When the (111) surface of Li2O [Fm-3m] (10.7 Å film) is calculated with revPBE (remark: doubtful: it includes the strain energy of another functional's geometry), the surface energy is 0.42 J m⁻².
When the neutral silicon vacancy ($\mathrm{V_{Si}}$) (site 1 of 2) in monoclinic ordered Mg$_{0.5}$Zn$_{0.5}$SiN$_{2}$ [Pc] (supercell of 32 atoms) is calculated with PBEsol+U (remark: doubtful: the moment doesn't fit the electron count, so bands are partly filled on this k-mesh), the M$_{tot}$ per cell is 2.818 Bohr magnetons and the maximum local spin moment is 0.496 Bohr magnetons.
When tetragonal ordered Sn$_{0.2}$Si$_{0.8}$C [I-4m2] is calculated with r²SCAN, the cell parameter a is 3.169 Å and the c is 22.58 Å.
When orthorhombic ordered Ga$_{0.6}$Al$_{0.4}$As$_{0.8}$Sb$_{0.2}$ [Imm2] is calculated with PBEsol, the m$_{e}$* is 0.04 m₀.
We ran PBE on a germanium atom occupying a phosphorus lattice site ($\mathrm{Ge_{P}}$) (next to 4 Al) in monoclinic ordered In$_{0.2}$Al$_{0.8}$P$_{0.6}$As$_{0.4}$ [Cm] (site fraction 1/9) and found that its cell parameter a is 6.994 Å, its cell length b is 4.041 Å, its c is 16.59 Å, its doped-site bond distance d$_{avg}$, averaged over the 4 nearest neighbours is 2.487 Å and its atomic volume change ΔΩ/Ω$_{0}$ is 1.118 %.
We ran PET-MAD-S 1.6+D3(BJ) (machine-learned potential) on orthorhombic ordered InP$_{0.75}$As$_{0.25}$ [I2$_{1}$2$_{1}$2$_{1}$] and found that its E$_{form}$ is -0.36 eV atom⁻¹.
We ran PBE on Te substituting for Br in a sheet of TiBr3 (16.7% Te) and found that its cell parameter a is 6.547 Å, its thickness t measured between outermost atomic centres is 3.401 Å, its doped-site bond distance d$_{avg}$, averaged over the 2 nearest neighbours is 2.631 Å and its areal strain based on area per atom is 1.463 %.
We ran PET-OMat-S (machine-learned potential) on Pt8Si3Ge [I4/mmm] and found that its E$_{form}$ is -0.63 eV atom⁻¹.